First-principles data

crystal, symmetry, case, method, remark, result
IrO2, P42/mnm, -, DFT (PBEsol), -, density of states within about 0.4 eV of the Fermi level 0.462 states/eV per atom
monoclinic ordered Sc0.2In0.4Al0.4N, Cm, -, hybrid DFT (HSE06), -, theoretical widest gap near the Fermi level 3.145 eV; theoretical gap between filled and empty levels 3.145 eV
tetragonal TaCo2Ni(100), I-4m2, 5.4 Å thin film, DFT (PBEsol), -, magnetic moment 0.46 μB/atom
trigonal HfTaNb, P3m1, "Nb_{Ta}^{×} defect, 27-atom supercell", rMS-RPBEl, -, density of states within about 0.4 eV of the Fermi level 1.282 states/eV per atom
TiIrPdCu, F-43m, "(110) surface, 10.7 Å film", r²SCAN+SOC, -, density of states within about 0.2 eV of the Fermi level 0.430 states/eV per atom
NiAs-type BaO, -, "Rb_{Ba} defect, substitution level 1/18", DFT (r2SCAN), -, lattice constant a 3.798 Å; lattice constant c 6.607 Å; mean distance from the doped site to its 6 nearest neighbours 2.920 Å; change in volume per atom 0.472 %
InAl5As6, C2, "(100) surface, 18.3 Å film", DFT (r2SCAN), -, surface energy 0.84 J/m2
orthorhombic HfCoSi2(100), Cmcm, 9.3 Å thin film, GAM, doubtful: it includes the strain energy of another functional's geometry, surface energy 2.33 J/m2